DFT results

We ran DFT-r2SCAN on the (11-20) surface of Ga2NAs (P3m1) (3.6 Å film) and found that its ionization energy is 5.53 eV.